With EAM (force field), we obtain for MgPd3Au3 in P63/m (remark: without LO-TO splitting) a highest phonon wavenumber at q = 0 (without LO–TO splitting) of 327 cm⁻¹. Calculations on AuPd2Fe in P4/mmm with PET-OMat-S (machine-learned potential) (remark: without LO-TO splitting) yield a highest phonon wavenumber at q = 0 (without LO–TO splitting) of 236 cm⁻¹. Calculations on Sc5S6 in C2/m with DFT (PBEsol) (remark: without LO-TO splitting) yield a highest phonon wavenumber at q = 0 (without LO–TO splitting) of 345 cm⁻¹. Calculations on RbFr4Br5 in Immm with PET-MAD-S 1.6+D3(BJ) (machine-learned potential) (remark: doubtful: it relaxed to a cell whose proportions differ from the given one's by over 8%; without LO-TO splitting) yield a highest phonon wavenumber at q = 0 (without LO–TO splitting) of 89 cm⁻¹.